Calculated properties

- orthorhombic V2B3 (vanadium boride) [Cmcm, orthorhombic]: r2SCAN absorption of a small sphere in water (400 to 700 nm) 13 μm²/μm³, absorption of a small sphere in water (700 to 1350 nm) 5.5 μm²/μm³
- tetragonal BaMgBiSb (barium magnesium bismuth antimonide) [I4/mmm, tetragonal]: r²SCAN+rVV10 absorption of a small sphere in water (400 to 700 nm) 7.8 μm²/μm³, absorption of a small sphere in water (700 to 1350 nm) 15 μm²/μm³
- rhombohedral intermetallic MgPt6Zn8 [R-3, rhombohedral]: r2SCAN absorption of a small sphere in water (400 to 700 nm) 21 μm²/μm³, absorption of a small sphere in water (700 to 1350 nm) 3.4 μm²/μm³
- tetragonal intermetallic CaAg2Ga2 [I4/mmm, tetragonal]: r2SCAN absorption of a small sphere in water (400 to 700 nm) 30 μm²/μm³, absorption of a small sphere in water (700 to 1350 nm) 4.5 μm²/μm³
- trigonal Y4C (yttrium carbide) [P-3m1, trigonal]: r2SCAN absorption of a small sphere in water (400 to 700 nm) 17 μm²/μm³, absorption of a small sphere in water (700 to 1350 nm) 6.3 μm²/μm³
- rhombohedral SbSe2 [R-3m, rhombohedral]: r²SCAN+rVV10 absorption of a small sphere in water (400 to 700 nm) 5.2 μm²/μm³, absorption of a small sphere in water (700 to 1350 nm) 5.8 μm²/μm³
- YZnGa5 [P4/mmm]: r2SCAN absorption of a small sphere in water (400 to 700 nm) 11 μm²/μm³, absorption of a small sphere in water (700 to 1350 nm) 2.2 μm²/μm³
- MgIr5Ga4 [P4/mmm]: r2SCAN absorption of a small sphere in water (400 to 700 nm) 15 μm²/μm³, absorption of a small sphere in water (700 to 1350 nm) 6.4 μm²/μm³
- orthorhombic indium metal [Cmcm, orthorhombic]: r2SCAN absorption of a small sphere in water (400 to 700 nm) 3.8 μm²/μm³, absorption of a small sphere in water (700 to 1350 nm) 1.0 μm²/μm³
- monoclinic Y6CN2S2 [C2/m, monoclinic]: r2SCAN absorption of a small sphere in water (400 to 700 nm) 20 μm²/μm³, absorption of a small sphere in water (700 to 1350 nm) 13 μm²/μm³
- Y5P4O [I4]: r2SCAN absorption of a small sphere in water (400 to 700 nm) 10 μm²/μm³, absorption of a small sphere in water (700 to 1350 nm) 11 μm²/μm³
- tetragonal Ca2MgNi4As3 (calcium magnesium nickel arsenide) [P-4m2, tetragonal]: r2SCAN absorption of a small sphere in water (400 to 700 nm) 26 μm²/μm³, absorption of a small sphere in water (700 to 1350 nm) 7.4 μm²/μm³